{"compound": "Pt₄SiPb₃", "space_group": "Pm, monoclinic", "method": "DFT (PBEsol)", "E_form [eV/atom]": -0.3}
{"compound": "TaAs", "space_group": "I41md", "method": "DFT (PBEsol)", "E_form [eV/atom]": -0.6}